Computed values

compound, case, theory, remark, isotropic hyperfine parameter a for In-115 [MHz], principal hyperfine parameter Aii of ¹¹⁵In (smallest in magnitude) [MHz], middle eigenvalue of the In-115 hyperfine matrix (ordered by magnitude) [MHz], largest-magnitude principal value of the ¹¹⁵In hyperfine tensor [MHz]
amorphous InGaZnO4 of low density (4.75 g/cm³), "In atom (neighbours O at 2.08, 2.11, 2.27 and 2.39 Å; nearest metal Ga at 3.07 Å; 2.01 Å from the defect) with the most spin in its sphere at an O vacancy (charge +1; the missing O was bonded to 3 In and 1 Ga; nearest metals In at 2.0 Å, In at 2.3 Å, In at 2.5 Å, Ga at 2.7 Å and Zn at 3.5 Å)", r2SCAN, not checked against measurements; a learned potential made the glass; this method's Ga and In couplings were 30 to 70% too small in two measured radicals; the isotropic part lacks core polarization; this form is never the stable one in HSE06, 3719, 3644, 3649, 3865